Computed values

Crystal	Symmetry	System	Theory	Strain perpendicular to the (0001) plane [%]
Ga<sub>6</sub>InP<sub>7</sub>	R3m	(0001) plane strained biaxially by -1%	HSE	0.459
AlAs<sub>2</sub>In<sub>5</sub>Sb<sub>4</sub>	P3m1	(0001) plane strained biaxially by -2%	r²SCAN	1.174
NbMoSe3Te	P3m1	-1% biaxial strain in the (0001) plane	r²SCAN+D3(BJ)	0.452
GeSeSnTe	R3m	(0001) plane strained biaxially by +1.5%	r²SCAN	-1.916
MgCdS2	R3m	-0.75% biaxial strain in the (0001) plane	r²SCAN	0.633
Ge3Si	R3m	+2% biaxial strain in the (0001) plane	r²SCAN	-0.633
MgSnBr6	R-3	+1.5% biaxial strain in the (0001) plane	r²SCAN	-0.942
SnGeSi	P3m1	+1% biaxial strain in the (0001) plane	r²SCAN	-0.409
GaAl2PAs2	P3m1	+1.2% biaxial strain in the (0001) plane	r²SCAN	-0.562
Mo2GaC MAX phase	P63/mmc	+2% biaxial strain in the (0001) plane	r²SCAN	-2.269
3R-S<sub>2</sub>W	R3m	(0001) plane strained biaxially by +2.4%	rev-vdW-DF2	-1.381
r-BN	R3m	+2% biaxial strain in the (0001) plane	r²SCAN+rVV10	0.075
Si2CGe	P63mc	-2.25% biaxial strain in the (0001) plane	r²SCAN	0.953
PtS<sub>6</sub>SnTi	R3	(0001) plane strained biaxially by -1.2%	r²SCAN+D3(BJ)	1.195
Pb<sub>3</sub>Se<sub>5</sub>Zn<sub>2</sub>	R3m	(0001) plane strained biaxially by +1%	r²SCAN+rVV10	-1.003
BeZnTe2	R3m	-1.2% biaxial strain in the (0001) plane	r²SCAN	0.602
HfRh<sub>9</sub>V<sub>2</sub>	P-3m1	(0001) plane strained biaxially by -0.8%	r²SCAN	0.419
SiSn<sub>9</sub>	R3m	(0001) plane strained biaxially by +3%	r²SCAN	-1.377
HfSeH2	R-3m	-2% biaxial strain in the (0001) plane	HSE06+D3	0.735
wurtzite AlSb	P6<sub>3</sub>mc	(0001) plane strained biaxially by -2.25%	r²SCAN	1.031
ScIn2AlN4	R3m	-1% biaxial strain in the (0001) plane	GGA-PBEsol	0.484